Within r2SCAN molecular dynamics, the recoil ejection of SiH2 from the surface of H-passivated Si(100)-2×1 (one H on every dimer atom) after an uptake of 1.7 HCl/nm² (recoil: 6.457 eV to whole SiH2, direction: outward normal, Si-Si bonds to surface: 2, depth of group's Si below highest atom: 1.82 Å, cell: 1.18 nm², temperature: 0 K, one trajectory) is found to have an E_k of SiH2 normal to the surface (t = 206.84 fs) of 0.08 eV and an E_k of SiH2 normal to the surface (t = 284.62 fs) of 0.05 eV.